{"formula": "anatase TiO2 with 1 Gd for Ti and 1 Ta for Ti in 8 formula units", "case": "lowest arrangement found, stress-free, space group P1", "xc": "HSE06 on r²SCAN+rVV10 geometries", "remark": "not checked against measurements; 4f levels left out", "calculated band gap [eV]": 3.7}